Calculated properties

Q: What does TPSS give for NaI [Fm-3m] (under biaxial strain of +1% in the (111) plane)?
A: The directionally averaged hole effective mass (harmonic mean) is 0.816 m₀, the elastic strain energy is 0.326 meV atom⁻¹ and the average in-plane stress (tensile positive) is 0.263 GPa.

Task: estimate the r2SCAN result for Al2AsSb [P-4m2].
Answer: directionally averaged hole effective mass (harmonic mean) 0.219 m₀, shear modulus (VRH average) 37.86 GPa, Young's modulus (Voigt–Reuss–Hill average) 94.99 GPa, elastic stiffness constant C11 122.1 GPa and elastic stiffness constant C12 24.43 GPa